dipolar dissociation (DD) channel e⁻ + RhI2 → I⁻ + [RhI]⁺ + e⁻ (gas phase) | r²SCAN-D4//ωB97X-D3(BJ) (remark: not checked against measurements; a ground state's spin is unsure) | thermochemical onset at 0 K 7.50 eV
gas-phase dissociative electron attachment e⁻ + SiEt(OMe) → SiEt⁻ + OCH3 | r²SCAN-D4//ωB97X-D3(BJ) (remark: not checked against measurements) | thermochemical onset at 0 K 3.37 eV
gas-phase dissociative ionization e⁻ + Hacnac → CH3NHC(CH2)CHC(O)CH3 + H⁺ + 2 e⁻, parent molecule: 4-methylamino-3-penten-2-one | PBE0-D3(BJ)//ωB97X-D3(BJ) | thermochemical onset at 0 K 17.37 eV
electron-impact ion-pair formation of Os⁺ and Br⁻ from gas-phase OsBr | ωB97M-V//ωB97X-D3(BJ) (remark: not checked against measurements; includes a large, rough spin-orbit shift) | thermochemical onset at 0 K 8.20 eV
the gas-phase ion-pair formation e⁻ + ScF → Sc⁺ + F⁻ + e⁻ | B2GP-PLYP-D3(BJ)//ωB97X-D3(BJ) (remark: not checked against measurements) | thermochemical onset at 0 K 9.24 eV
the gas-phase dissociative electron attachment e⁻ + IrFCl → IrCl + F⁻ | r²SCAN-D4//ωB97X-D3(BJ) (remark: not checked against measurements) | thermochemical onset at 0 K 1.59 eV
dissociative ionization of gaseous CFCl into CCl + F⁺ + 2 e⁻ by electron impact | B2GP-PLYP-D3(BJ)//ωB97X-D3(BJ) (remark: this method's mean absolute error is over its lab check's limit) | thermochemical onset at 0 K 22.21 eV
gas-phase ion-pair formation e⁻ + iPr-fmd → (CH3)2CHNCH⁻ + NiPr⁺ (rearranged) + e⁻, parent molecule: the neutral radical of the N,N'-diisopropylformamidinato ligand | ωB97M-V//ωB97X-D3(BJ) (remark: not checked against measurements) | thermochemical onset at 0 K 9.38 eV
electron-attachment-induced cleavage of vapor-phase YBr3 into neutral YBr2 and the atomic bromine anion | B2GP-PLYP-D3(BJ)//ωB97X-D3(BJ) (remark: not checked against measurements) | thermochemical onset at 0 K 1.36 eV
CClBr⁺ + I + 2e⁻ channel in electron ionization of gaseous CClBrI | CCSD(T)//ωB97X-D3(BJ) (remark: not checked against measurements) | thermochemical onset at 0 K 10.61 eV
LuO⁺ + Cl + 2e⁻ channel in electron ionization of gaseous LuOCl | B2GP-PLYP-D3(BJ)//ωB97X-D3(BJ) (remark: not checked against measurements) | thermochemical onset at 0 K 11.17 eV
gas-phase ion-pair formation e⁻ + Fe(CO)3(SMe2) → Fe(CO)3⁻ + Me2S⁺ + e⁻ | B2GP-PLYP-D3(BJ)//ωB97X-D3(BJ) (remark: not checked against measurements; a ground state's spin is unsure; spin-contaminated) | thermochemical onset at 0 K 8.06 eV
gas-phase dissociative electron attachment e⁻ + Mo(OMe) → Mo + OCH3⁻ | ωB97M-V//ωB97X-D3(BJ) (remark: not checked against measurements) | thermochemical onset at 0 K 1.55 eV
the gas-phase dissociative ionization e⁻ + AlCl2(OEt) → AlCl(OEt)⁺ + Cl + 2 e⁻ | r²SCAN-D4//ωB97X-D3(BJ) (remark: not checked against measurements) | thermochemical onset at 0 K 12.19 eV
TiCl(OH)⁺ + Cl + 2e⁻ channel in electron ionization of gaseous TiCl2(OH) | CCSD(T)//ωB97X-D3(BJ) (remark: not checked against measurements) | thermochemical onset at 0 K 12.24 eV
electron-attachment-induced cleavage of vapor-phase SnF2Cl2 into neutral SnFCl2 and the atomic fluorine anion | B2GP-PLYP-D3(BJ)//ωB97X-D3(BJ) (remark: not checked against measurements) | thermochemical onset at 0 K 1.19 eV